Simulation summary

With revPBE+D3, we obtain for a neutral H interstitial in CaZn2P2 (P-3m1) (30-atom cell) (remark: doubtful) a net spin moment of the cell of 0.102 μB and a largest spin moment on one atom of 0.024 μB.